DFT results

DD-r²SCANH with spin-orbit coupling predicts that K3SbS3 (space group R3m) has an excess of the least direct gap over the band gap by DD-r2SCANH of 0.21 eV.
DD-r²SCANH with spin-orbit coupling gives ordered AgTe₀.₅S₁.₅ (space group No. 9) an excess of the least direct gap over the band gap by DD-r2SCANH of 0.00 eV.
DD-r²SCANH with spin-orbit coupling gives Ca₂BeI₆ (space group No. 8) an excess of the least direct gap over the band gap by DD-r2SCANH of 0.17 eV.
DD-r²SCANH with spin-orbit coupling predicts that Na₂SrSnS₄ (space group No. 42) has an excess of the least direct gap over the band gap by DD-r2SCANH of 0.20 eV.
DD-r²SCANH with spin-orbit coupling gives RbPH₂S₄ (space group No. 43) an excess of the least direct gap over the band gap by DD-r2SCANH of 0.00 eV.
DD-r²SCANH with spin-orbit coupling predicts that Rb₂TiNF₃ (space group No. 44) has an excess of the least direct gap over the band gap by DD-r2SCANH of 0.10 eV.
DD-r²SCANH with spin-orbit coupling predicts that RbTlO(CO3) (space group Pm) has an excess of the least direct gap over the band gap by DD-r2SCANH of 0.62 eV.
DD-r²SCANH predicts that LBO (LiB₃O₅) (space group No. 33) has an excess of the least direct gap over the band gap by DD-r2SCANH of 0.00 eV.
DD-r²SCANH gives NaAlS₂ (space group No. 166) an excess of the least direct gap over the band gap by DD-r2SCANH of 0.55 eV.
DD-r²SCANH with spin-orbit coupling predicts that Cs3Ag3As2 (space group R-3m) has an excess of the least direct gap over the band gap by DD-r2SCANH of 0.17 eV.
DD-r²SCANH predicts that LiTi₂(PO₄)₃ (space group No. 167) has an excess of the least direct gap over the band gap by DD-r2SCANH of 0.00 eV.
DD-r²SCANH predicts that Ca4C3H4 (space group C2/m) has an excess of the least direct gap over the band gap by DD-r2SCANH of 0.15 eV.